In2GeS [I-42d, tetragonal]
functional: r²SCAN+rVV10 and r²SCAN
remark: signs depend on the cell's orientation
piezoelectric polarisation per unit strain, e14: 0.18 C/m2
piezoelectric polarisation per unit strain, e36: 0.09 C/m2